{"compound": "SiH2(OH)-SiH2OH (solvent: water)", "system": "reactant, before attack at the bond written as a dash", "method": "B3LYP-D4/C-PCM", "Si–Si distance to the leaving group [Å]": 2.352}